Computed values

1. NbRuBa₂O₆ (Fm3̄m): r2SCAN real part of the dielectric function at 633 nm 12, imaginary part of the relative permittivity at 633 nm 2.2